PBEsol gives a V_C× center (next to 3 Hf, 1 Nb and 2 Ta) in Hf2TaNbC4 in P2/m (32-atom cell) an average DOS within approximately ±0.4 eV of the Fermi level of 0.290 states/eV per atom.